First-principles data

At the hybrid DFT (HSE06) level, a (110)-oriented surface of tetragonal Sc-Ti-Zn compound Sc₂TiZn₃ (P4/mmm) (slab thickness = 13.7 Å) shows a work function of 3.96 eV.
According to HSE12s, a (112̄0)-oriented surface of rhombohedral hafnium zirconium nitride Hf₂ZrN₂ (R3m) (slab thickness = 11.2 Å) has a work function of 3.42 eV.
According to DFT (r2SCAN), a (112̄0)-oriented surface of hexagonal strontium platinum arsenide SrPtAs (P6̄m2) (slab thickness = 4.3 Å) has a work function of 3.54 eV.
At the DFT (r2SCAN) level, a (010)-oriented surface of orthorhombic indium telluride In₂Te (Cmcm) (slab thickness = 19.4 Å) (remark: doubtful) shows a work function of 4.48 eV.
At the r2SCAN+SOC level, the (100) surface of V5Mo7 (C2/m) (6.5 Å film) shows a work function of 4.74 eV.
According to DFT (PBEsol), a (112̄0)-oriented surface of rhombohedral Co-Ag-Al compound Co₂AgAl₄ (R3m) (slab thickness = 7.0 Å) has a work function of 4.26 eV.
According to MS-PBEl, a (101̄1)-oriented surface of rhombohedral Rh-Co compound Rh₂Co₃ (R3̄m) (slab thickness = 8.9 Å) has a work function of 4.40 eV.
According to r2SCAN+D3(BJ), a (101)-oriented surface of rutile IrO₂ (slab thickness = 12.9 Å) has a work function of 5.33 eV.
At the rev-vdW-DF2 level, a slab cut parallel to the (111) plane of Rh-Ga compound Rh₃Ga (thickness of about 13 Å, with substitution of the outermost Ga by Al) shows a work function of 5.24 eV.
At the DFT (LDA) level, a (010)-oriented surface of orthorhombic Sc-Ni-Ga compound Sc₆NiGa₅ (Cmmm) (slab thickness = 20.8 Å) (remark: doubtful: the result may have an error that comes from the set-up or the analysis) shows a work function of 4.02 eV.
At the AM05 level, a slab cut parallel to the (001) plane of Co-Ni compound Co₅Ni₂ (t_film ≈ 11 Å, surface ∥ parent {210}_cubic, outermost Co → Ru) shows a work function of 3.98 eV.
At the vdW-DF-cx level, a (101̄0)-oriented surface of trigonal Mg-Ag-In compound Mg₂Ag₃In (P3̄m1) (slab thickness = 16.2 Å) shows a work function of 3.48 eV.